Simulation summary

thermal ALD of Mo5Si3 on Si-terminated Mo5Si3(110) from Mo(CO)6, then SiCl4, then H2, doses: 10 Pa for 2 s then 100 Pa for 10 s then 100 Pa for 10 s, with 5 s purges by a mean-field microkinetic model on r²SCAN+rVV10//rev-vdW-DF2 (worse than guessing on published processes) (remark: this model missed its lab check; growth from the precursor alone may be false; the model has no sink for the precursor's carbon, so any that stays limits growth; no growth of Mo5Si3, with solid SiO2 favoured; that may be false, as this functional puts deposition too far uphill) → net per-cycle Mo growth at 100 °C 0.00 atoms/nm², net per-cycle Si growth at 100 °C 0.00 atoms/nm², net per-cycle Mo growth at 200 °C 0.00 atoms/nm², net per-cycle Si growth at 200 °C 0.00 atoms/nm²